Computed values

With GGA-PBEsol, we obtain for TiRuHfSi2 in No. 119 an elastic stiffness coefficient c33 of 309.0 GPa, an elastic stiffness coefficient c44 of 68.83 GPa, a polycrystalline Poisson's ratio ν (Hill average) of 0.355, a polycrystalline longitudinal elastic wave velocity v_l of 5.585 km s⁻¹, a transverse elastic wave velocity in the polycrystal of 2.647 km s⁻¹ and a θ_D from the mean sound velocity of 355.6 K.
Calculations on Al6RhBa in No. 123 with GGA-PBEsol yield an elastic stiffness coefficient c33 of 141.2 GPa, an elastic stiffness coefficient c44 of 46.40 GPa, a polycrystalline Poisson's ratio ν (Hill average) of 0.249, a polycrystalline longitudinal elastic wave velocity v_l of 5.799 km s⁻¹, a transverse elastic wave velocity in the polycrystal of 3.351 km s⁻¹ and a θ_D from the mean sound velocity of 407.6 K.